Calculated properties

intermediate in the aqueous cleavage of the Si-N bond of Si(NH2)2(OH)-NHSiH3 (a cluster model of silicon nitride) by F⁻, no further explicit waters, etchant at 1 mol/L, associative path; at this point: adduct | ωB97M-V/SMD//B3LYP-D4 | WBI of the Si–N bond to the leaving group 0.68 | IAO atomic charge at the Si centre 1.77 e | IAO atomic charge on the departing N atom -1.19 e | bond order (Wiberg) of the new Si–F linkage 0.40
amorphous Ga-Zn-O with Ga:Zn = 2:1, O atom (bonded to 3 Ga and 1 Zn; 2.70 Å from the defect) at an O vacancy (charge 0; the missing O was bonded to 3 Ga; nearest metals Ga at 1.5 Å, Ga at 1.9 Å, Ga at 2.2 Å, Ga at 3.1 Å and Zn at 3.4 Å) | LAK on r2SCAN geometries (remark: such values missed their lab check; a learned potential made the glass; includes a lasting rearrangement of the glass) | electric quadrupole coupling constant C_Q of the O-17 nucleus 2.15 MHz
MgCp2 adsorbed on fluorinated rutile SnO2(110), with 4.7 terminal F and 4.7 bridging F per nm², coverage 0.78 per nm², intact | r2SCAN+rVV10 (remark: partly dissociated, with a bond stretched by over 18%; the gap nearly closes, so it's sensitive to the cell and method; at best metastable, as a reacted form is lower in r2SCAN+rVV10) | nonlocal vdW term of the adsorption energy -0.45 eV
intermediate of the gas-phase reaction RuCp2 + Si(OCH3)(OSiH3)3 → Ru(CH3O)Cp + Si(OSiH3)3(cyclo[CHCHCHCHCH]), singlet, with both the old and the new bonds; second reactant: a molecular model of a methoxy group; surface modeled: silica | ωB97X-D3(BJ) | Ru–C separation for the bond that undergoes scission in the reaction 2.15 Å | Mayer bond index of the Ru-C bond that the reaction cleaves 2.23 | Si–O separation for the bond that undergoes scission in the reaction 1.97 Å | Mayer bond index of the Si-O bond that the reaction cleaves 0.49 | Ru–O distance (bond formed in the reaction) 2.14 Å | MBO(Ru–O) for the bond formed during the reaction 0.32
CuAl2 (I4/mcm), Mn-C pair (Mn on Cu's site and interstitial C), θ phase structure, 96-site supercell, 5.69 Å apart, sharing no host neighbours, C beside 4 Al | r2SCAN (remark: the functionals find different magnetic states) | μ(Mn) 2.80 Bohr magnetons | μ(C) 0.00 Bohr magnetons
amorphous Ga-Zn-O with Ga:Zn = 1:1, O atom (neighbours Ga at 1.85 Å (which has 3 O), Ga at 1.88 Å (4 O), Zn at 1.92 Å (3 O); 2.8 Å from the defect) at an O vacancy (charge 0; the missing O was bonded to 2 Ga and 2 Zn; nearest metals Zn at 1.7 Å, Ga at 1.8 Å, Ga at 1.8 Å, Zn at 2.6 Å and Zn at 3.1 Å), broadened by 1 eV, energy scale aligned to the experimental peak of ZnO | r2SCAN with a full core hole (remark: not checked against measurements; a learned potential made the glass) | absolute height of the 1st of 4 peaks in the oxygen K-edge absorption spectrum 1.12 Mb | O K-edge absorption cross section at the 2nd of 4 peaks 0.85 Mb | O K-edge NEXAFS cross section at the 3rd of 4 maxima 0.50 Mb | oxygen K-edge X-ray absorption cross section at peak 4 of 4 0.46 Mb
thermal ALD of TiN on N/Ti-terminated TiN(100) from Ti(N(CH3)2)3Cp, then NH3, then H2, doses: 10 Pa for 2 s then 100 Pa for 10 s then 100 Pa for 10 s, with 5 s purges | a mean-field microkinetic model on rev-vdW-DF2 (worse than guessing on published processes) (remark: this model missed its lab check; the model lacks some of a nitride's states, so a lack of growth may be false; growth from the precursor alone may be false; the model has no sink for the precursor's carbon, so any that stays limits growth; the precursor may go on decomposing, so the real window may end far lower; the film may be impure) | T_min of the ALD window (scan range 50–400 °C) 325 °C
beta-trisilicon tetranitride, (Al_Si–Al_Si) defect complex, charge -1, spin 1/2, about Cs symmetry, nucleus: Si with 4 N at 1.69 to 1.75 Å, 4.32 Å from the atom with the most spin, mean of 2 alike | HSE06 | Voronoi atomic spin population ρ 0.000 electrons